compound, symmetry, case, method, remark, result
indium gallium zinc oxide InGaZnO₄, #10, "zinc-hydrogen pair (Zn_Ga–Hᵢ), Ga and Zn arranged in rows, defect charge +1, total spin 1/2, approximate point group C1", DD-PBE0 on HSE06 geometries, -, total gallium spin population -0.01 electrons; total hydrogen spin population 0.00 electrons; total indium spin population -0.01 electrons; total oxygen spin population 1.00 electrons; total zinc spin population 0.02 electrons
wurtzite GaN, #186, "nitrogen vacancy (V_N), S = 1/2 center, net charge +2, symmetry ~C3v", PBEsol on HSE06 geometries, this charge is never the stable one, total gallium spin population 0.63 electrons; total nitrogen spin population 0.37 electrons
monoclinic Ga₂O₃, -, "magnesium-hydrogen pair (Mg_Ga–Hᵢ), defect charge +1, S = 1/2, Ga position (6 × O, d_avg = 2.00 Å), ~C1 point symmetry", HSE06 hybrid DFT, -, total gallium spin population -0.01 electrons; total hydrogen spin population 0.00 electrons; total magnesium spin population 0.00 electrons; total oxygen spin population 1.02 electrons